Simulation summary

crystal; case; functional; lattice constant a [Å]; lattice constant b [Å]; height between the outermost atoms [Å]; mean distance from the doped site to its 6 nearest neighbours [Å]; change in area per atom [%]
InSbTe3; Te-site As (next to 3 In and 3 Sb) in a sheet, 1 in 12; PBE; 4.261; 7.366; 7.260; 3.019; -1.639